Calculations on the (11-20) surface of Nb2W3Mo4 [P-3m1] (4.5 Å film) with DFT (r2SCAN) yield a calculated E_gap of 0.00 eV.

With DFT-PBEsol, we obtain for ordered BaZnSe0.5S1.5 [Pm, monoclinic] an average volume per atom of 31.3 Å³ per atom.

With r²SCAN+rVV10, we obtain for a sheet of Ge4SSe3 [P21/m] (1 layer) (remark: doubtful: it relaxed to a cell whose proportions differ from the given one's by over 8%) a calculated Eg^dir of 1.915 eV.

Calculations on Hf3TiS4Se4 [Pm] with rVV10 (remark: doubtful: the gap is so narrow that the bands may be inverted) yield a hole eff. mass (directional harmonic avg.) of 0.758 m₀.

Calculations on a neutral Fe vacancy in FePt2Ni [P4mm] (32-atom cell, from the pure elements) with DFT (r2SCAN) yield a ΔEf of 1.52 eV.

Calculations on Ni3GeSi2(100) surface [P2_1/m, monoclinic] (thickness t = 11.4 Å) with r²SCAN+rVV10 yield a surface energy per unit area of 1.88 J/m^2.

With hybrid DFT (HSE06), we obtain for johachidolite (CaAlB3O7) a calculated largest Eg near the Fermi energy of 7.284 eV and a calculated occupied-unoccupied gap of 7.284 eV.

With DFT-PBEsol, we obtain for AlB2-type yttrium diboride a near-Fermi-level density of states (DOS, window half-width ≈ 0.4 eV) of 0.357 states/eV per atom.

Calculations on CaRh3Sn2 [P6mm, hexagonal] with DFT (r2SCAN) yield a near-Fermi-level density of states (DOS, window half-width ≈ 0.4 eV) of 0.482 states/eV per atom.

Calculations on a neutral phosphorus vacancy (V_P) (site 2 of 4) in ordered In0.6Ga0.4P0.8As0.2 [Cm, monoclinic] (30-atom simulation cell, with respect to the elemental phases) with DFT (r2SCAN) (remark: doubtful) yield a ΔEf of 3.08 eV.

Calculations on a (111)-oriented slab of PdIn2 (with a thickness of about 7 Å) with hybrid DFT (HSE06) yield a work function φ of 4.11 eV.

With DFT-PBEsol, we obtain for Mn3Fe2Co2(11-20) surface [R-3m, rhombohedral] (thickness t = 4.8 Å) (remark: doubtful) an average nearest-neighbor distance ⟨dNN⟩ of 2.292 Å, a z_max − z_min of the slab's atomic positions of 3.354 Å and a separation of the closest pair of atoms of 2.274 Å.

With DFT-PBEsol, we obtain for a cadmium atom occupying a lithium lattice site (Cd_Li) in KLi2AcBi2 [P-3m1, trigonal] (1/8 substitution) (remark: doubtful) a substitution energy of 0.87 eV.

With DFT (r2SCAN), we obtain for the (010) surface of MgCdS2 [Pmc21] (14.1 Å film) a surface energy per unit area of 0.46 J/m^2.

Calculations on a (110)-oriented slab of PdCuZnAl (with a thickness of about 11 Å) with optB86b-vdW yield a near-Fermi-level density of states (DOS, window half-width ≈ 0.2 eV) of 0.322 states/eV per atom.

With DFT-PBEsol, we obtain for the (001) surface of Co2C [Pnnm] (7.1 Å film) a work function φ of 5.09 eV.

With DFT (r2SCAN), we obtain for InBiTe(010) surface [Pnma, orthorhombic] (thickness t = 6.7 Å) an average nearest-neighbor distance ⟨dNN⟩ of 2.970 Å, a z_max − z_min of the slab's atomic positions of 4.515 Å and a separation of the closest pair of atoms of 2.841 Å.

With SevenNet-l3i5 (machine-learned potential), we obtain for a rhodium atom occupying a cobalt lattice site (Rh_Co) in inverse Heusler Fe2CoSi (1/8 substitution) a substitution energy of 0.15 eV.

With r²SCAN+rVV10, we obtain for H3CdSI3 [P1, triclinic] (remark: doubtful) a hole eff. mass (directional harmonic avg.) of 0.983 m₀.

With EAM (force field), we obtain for Pt6AuCu5 [Immm, orthorhombic] a minimum optical phonon frequency ω_min at the Γ point (imaginary modes negative) of 60.72 cm-1.

Calculations on CaLa2InO [P2/m, monoclinic] with OFR2 yield a near-Fermi-level density of states (DOS, window half-width ≈ 0.4 eV) of 0.541 states/eV per atom.

With hybrid DFT (HSE06), we obtain for CaAuSb(10-10) surface [P6_3mc, hexagonal] (thickness t = 16.1 Å) (remark: doubtful: it includes the strain energy of another functional's geometry) a surface energy per unit area of 0.81 J/m^2.

Calculations on a neutral aluminum vacancy (V_Al) (14-fold site) in CoNi2Cu3Al6 [Cmmm, orthorhombic] (24-site supercell) with DFT-PBEsol yield a near-Fermi-level density of states (DOS, window half-width ≈ 0.4 eV) of 0.404 states/eV per atom, a total spin moment ms of the cell of 0.000 μB and a largest on-site spin moment of 0.000 μB.

Calculations on Li2ZnSiS4(100) surface [I-4, tetragonal] (thickness t = 5.5 Å) with DFT-PBEsol yield an EA of 3.12 eV.

Calculations on Nb2CoAl3 [P6_3/mmc, hexagonal] with DFT-PBEsol yield an average volume per atom of 14.5 Å³ per atom.

Calculations on CsRbNiBi2 [Cmcm, orthorhombic] with hybrid DFT (HSE06) yield a calculated E_gap of 0.93 eV.

Calculations on the (110) surface of Ti2CrZn [P4/mmm] (6.5 Å film) with r²SCAN+rVV10 yield a surface energy per unit area of 2.54 J/m^2.

Calculations on a neutral At vacancy (site 3 of 4) in CdAt3 [C2] (32-atom cell, Cd-rich) with DFT (LDA) (remark: doubtful: it includes the strain energy of another functional's geometry) yield a ΔEf of 1.70 eV.

With hybrid DFT (HSE06), we obtain for ordered Li4Sr0.5Ca0.5Bi2 [P2/m, monoclinic] a median optical transition energy E_med of 3.431 eV.

With DFT (r2SCAN), we obtain for a neutral zirconium vacancy (V_Zr) in ZrIrCuAl [F-43m, cubic] (32-site supercell) a mean outward relaxation of the nearest neighbours around the defect of -0.518 Å and a maximum host-atom displacement of 1.103 Å.

Calculations on Zr5TaZn4 [P4/mmm, tetragonal] with DFT-PBEsol yield an enthalpy of formation of -0.21 eV per atom.

With DFT (LDA), we obtain for an oxygen atom occupying a nitrogen lattice site (O_N) (next to 2 Hf and 4 Ti) in ordered Hf0.75Ti0.25N [P4/mmm, tetragonal] (1/16 substitution) (remark: doubtful: it includes the strain energy of another functional's geometry) a substitution energy of -1.27 eV.